First-principles data

Within DFT-HSE06, Ca on La's site next to F on O's site in rhombohedral LaAlO3 (R-3c) (in its lowest form at each charge) (remark: rough, as the host's stress is far from linear; depends on the cell's size; not checked against measurements) is found to have a pressure derivative of the (+1/0) level position above the valence-band maximum of -4 meV/GPa and a d[EC − ε(+1/0)]/dP of -5 meV/GPa.
Within DFT-HSE06, a B_Si-Al_Si pair in alpha-quartz silica (lowest formation energy configuration for each q) (remark: the pair may not be bound; energies and stresses disagree on it; not checked against measurements) is found to have a pressure derivative of the (-1/-2) level position above the valence-band maximum of -20 meV/GPa and a d[EC − ε(-1/-2)]/dP of 125 meV/GPa.